We ran HSE on Li2LaBiSeS3 (Pm) (remark: doubtful: it includes the strain energy of another functional's geometry) and found that its alloy formation enthalpy from the P2/m parent compounds Li2LaBiSe4 and Li2LaBiS4 is 6.497 meV atom⁻¹.
We ran BEEF-vdW on LiAgAl2Te2Se2 (C2) and found that its average electron effective mass is 0.19 m₀.
We ran r²SCAN on GaAl2P2Sb (I-4m2) and found that its average electron effective mass is 0.35 m₀.
We ran HSE on ordered Ba0.5Sr0.5Te (R-3m) (under uniaxial strain of -1.5% in the [11-20] direction) and found that its atomic volume is 40.3 Å3/atom.
When Bi4P2Se3 (P-3m1) is calculated with LDA, the formation energy is -0.11 eV/atom.
We ran LDA on NbWAlCu (Pmm2) and found that its computed electronic band gap is 0.00 eV.
When ScTiIn (Cmcm) is calculated with r²SCAN, the magnetic moment is 0.69 μB/atom.
When MgY2ZrN4 (I-42m) (keeping the MgIn2ZrN4 lattice) is calculated with r2SCAN+D3(BJ)-ATM, the lowest zone-centre optic mode frequency (negative when imaginary) is 175.9 1/cm, the average electronic part of the relative permittivity is 6.034, the polarization-averaged long-wavelength refractive index is 2.456 and the double refraction (ne − no) is 0.059.
We ran HSE06+BSE on BeO (beryllium monoxide) (P42/mnm) and found that its binding energy E_bind of the lowest momentum-direct exciton is 0.933 eV, its E_opt (first bright exciton) is 8.430 eV and its refractive index n at 589 nm with electron-hole interaction is 1.728. When BeO (hexagonal, P63mc) is measured, the refractive index is 1.72 (at 589 nm). When BeO (wurtzite, P63mc) is measured, the exciton binding energy is 175 meV.
When L12 ZrRh3 (Pm-3m) (+3.6% biaxial strain in the (111) plane, other dimensions held) is calculated with LDA (VWN), the D(E) averaged from about 0.2 eV below to about 0.2 eV above EF is 1.028 states/eV per atom and the mean Fermi speed is 3.866 10⁵ m/s.
When LiMgH3 (R3c) (+0.75% shear strain between [11-20] and [1-100]) is calculated with M08-SO, the computed electronic band gap is 7.69 eV.
We ran HSE on HgZn3SeTe3 (Pmm2) (+2.25% [100]/[010] shear strain) and found that its mean nearest-neighbour (NN) spacing is 2.607 Å, its smallest first-neighbour distance of tellurium is 2.653 Å and its maximum distance from Te to its first-shell neighbors is 2.802 Å.